Simulation summary

Task: estimate the HSE06 result for a Si vacancy with added 4 H near the interface of SiO2 on Si(001) (model 3) (3.4 Å into the Si from interface 1) (remark: one site in one model; a nearby site is lower; a lower state of another sort isn't counted; includes a wider rearrangement of the stack; not checked against measurements).
Answer: binding energy (positive if bound) relative to 4 separate atoms of interstitial H 8.3 Å into the Si (Fermi level at the VBM of Si) 6.29 eV and binding energy (positive if bound) relative to 4 separate atoms of interstitial H 8.3 Å into the Si (Fermi level at mid-gap of Si) 8.54 eV